First-principles data

Compound  Space group  Method  Remark  Result
VSr2N3  C2/c, No. 15  r²SCAN+rVV10  -  smallest vertical gap to the next band up among states near the conduction band edge 0.06 eV; smallest principal value of the conduction-band effective mass tensor 0.41 m₀; electron effective mass in the heaviest direction 3.91 m₀; magnitude of the exchange splitting of the conduction band edge 0.00 eV; energy separation to the next conduction band at the CBM 0.24 eV; minimum VB1–VB2 splitting over states near the VBM 0.01 eV
BiSc3S6  P21/m  r²SCAN+rVV10  -  smallest vertical gap to the next band up among states near the conduction band edge 0.12 eV; smallest principal value of the conduction-band effective mass tensor 0.51 m₀; electron effective mass in the heaviest direction 7.99 m₀; magnitude of the exchange splitting of the conduction band edge 0.00 eV; energy separation to the next conduction band at the CBM 0.38 eV; minimum VB1–VB2 splitting over states near the VBM 0.07 eV
CaGeSe2  Pm, No. 6  r²SCAN+rVV10  -  smallest vertical gap to the next band up among states near the conduction band edge 0.47 eV; smallest principal value of the conduction-band effective mass tensor 0.21 m₀; electron effective mass in the heaviest direction 1.19 m₀; magnitude of the exchange splitting of the conduction band edge 0.00 eV; energy separation to the next conduction band at the CBM 0.64 eV; minimum VB1–VB2 splitting over states near the VBM 1.92 eV
MoNbO4  Cmmm, No. 65  r²SCAN+U+rVV10  -  smallest vertical gap to the next band up among states near the conduction band edge 0.73 eV; smallest principal value of the conduction-band effective mass tensor 0.45 m₀; electron effective mass in the heaviest direction 4.45 m₀; magnitude of the exchange splitting of the conduction band edge 0.00 eV; energy separation to the next conduction band at the CBM 0.82 eV; minimum VB1–VB2 splitting over states near the VBM 0.21 eV
AlGaBaSe4  P4/nbm, No. 125  r²SCAN+rVV10  -  smallest vertical gap to the next band up among states near the conduction band edge 1.75 eV; smallest principal value of the conduction-band effective mass tensor 0.24 m₀; electron effective mass in the heaviest direction 0.43 m₀; magnitude of the exchange splitting of the conduction band edge 0.00 eV; energy separation to the next conduction band at the CBM 1.95 eV; minimum VB1–VB2 splitting over states near the VBM 0.00 eV
tetragonal strontium nickel molybdate  -  r²SCAN+U+rVV10  -  smallest vertical gap to the next band up among states near the conduction band edge 0.04 eV; smallest principal value of the conduction-band effective mass tensor 2.57 m₀; electron effective mass in the heaviest direction 3.30 m₀; magnitude of the exchange splitting of the conduction band edge 0.00 eV; energy separation to the next conduction band at the CBM 0.16 eV; minimum VB1–VB2 splitting over states near the VBM 0.16 eV
AgY2RbS4  Cmcm, No. 63  r²SCAN+rVV10  -  smallest vertical gap to the next band up among states near the conduction band edge 0.00 eV; smallest principal value of the conduction-band effective mass tensor 0.37 m₀; electron effective mass in the heaviest direction 6.96 m₀; magnitude of the exchange splitting of the conduction band edge 0.00 eV; energy separation to the next conduction band at the CBM 0.08 eV; minimum VB1–VB2 splitting over states near the VBM 0.13 eV
perovskite neodymium chromite  -  r²SCAN+U+rVV10  -  smallest vertical gap to the next band up among states near the conduction band edge 0.00 eV; smallest principal value of the conduction-band effective mass tensor 0.85 m₀; electron effective mass in the heaviest direction 1.35 m₀; magnitude of the exchange splitting of the conduction band edge 0.00 eV; energy separation to the next conduction band at the CBM 0.04 eV; minimum VB1–VB2 splitting over states near the VBM 0.00 eV
GaTlF6  R-3, No. 148  r²SCAN+rVV10  or more  smallest vertical gap to the next band up among states near the conduction band edge 5.00 eV; energy separation to the next conduction band at the CBM 5.00 eV
NiY2BaO5  Immm, No. 71  r²SCAN+U+rVV10  -  smallest vertical gap to the next band up among states near the conduction band edge 0.79 eV; smallest principal value of the conduction-band effective mass tensor 0.57 m₀; electron effective mass in the heaviest direction 0.98 m₀; magnitude of the exchange splitting of the conduction band edge 0.00 eV; energy separation to the next conduction band at the CBM 0.96 eV; minimum VB1–VB2 splitting over states near the VBM 0.36 eV
ScInS3  I41/amd  r²SCAN+rVV10  -  smallest vertical gap to the next band up among states near the conduction band edge 0.00 eV; smallest principal value of the conduction-band effective mass tensor 0.46 m₀; electron effective mass in the heaviest direction 8.14 m₀; magnitude of the exchange splitting of the conduction band edge 0.00 eV; energy separation to the next conduction band at the CBM 0.05 eV; minimum VB1–VB2 splitting over states near the VBM 0.00 eV
LiGeSbSe3  P21/c, No. 14  r²SCAN+rVV10  -  smallest vertical gap to the next band up among states near the conduction band edge 0.23 eV; smallest principal value of the conduction-band effective mass tensor 0.21 m₀; electron effective mass in the heaviest direction 0.84 m₀; magnitude of the exchange splitting of the conduction band edge 0.00 eV; energy separation to the next conduction band at the CBM 0.42 eV; minimum VB1–VB2 splitting over states near the VBM 0.06 eV
BeCd3Se4  I-42m, No. 121  r²SCAN+rVV10  -  smallest vertical gap to the next band up among states near the conduction band edge 1.64 eV; smallest principal value of the conduction-band effective mass tensor 0.14 m₀; electron effective mass in the heaviest direction 0.15 m₀; magnitude of the exchange splitting of the conduction band edge 0.00 eV; energy separation to the next conduction band at the CBM 1.71 eV; minimum VB1–VB2 splitting over states near the VBM 0.00 eV